DFT results

When CoTaNbO6 (Cm, #8) is calculated with PBEsol, the formation energy is -2.25 eV/atom.